First-principles data

1. VSiO3, (001) film, about 10 Å thick (on the ordered crystal's own axes): HSE06 (remark: not the ground state) net moment 0.50 μB per atom
2. cubic MoMn₂Al(110) [Fm-3m], 8.2 Å thick layer: PBEsol net moment 0.55 μB per atom
3. trigonal V₂SnO₆(11-20) [P-31m], 4.9 Å thick layer: PBEsol net moment 0.00 μB per atom
4. KLaYMnO5 [Imm2]: optB86b-vdW net moment 0.44 μB per atom
5. Zr3Fe2Au, (101) film, about 9 Å thick (on the ordered crystal's own axes), with Co for the outermost Fe: PBEsol net moment 0.16 μB per atom
6. L12 TiCo₃ [Pm-3m]: OFR2 net moment 0.68 μB per atom
7. tetragonal CrPd₄ [I4/m]: r²SCAN+SOC (remark: not the ground state) net moment 0.70 μB per atom
8. trigonal CoPt₂Ni₃(10-10) [P-3m1], 9.1 Å thick layer: r2SCAN net moment 0.86 μB per atom
9. tetragonal MnCo₃Al₂(101) [P4/mmm], 5.4 Å thick layer: r2SCAN net moment 1.26 μB per atom
10. orthorhombic TlFeBr₄(001) [Pnna], 10.1 Å thick layer: HSE06 (remark: not the ground state) net moment 0.83 μB per atom
11. trigonal Co₃AuSn₂(10-10) [P-3m1], 3.7 Å thick layer: r²SCAN+rVV10 net moment 0.98 μB per atom
12. Ru2Co3 [C2/m], (100) surface, 7.2 Å film: HSE06 net moment 1.95 μB per atom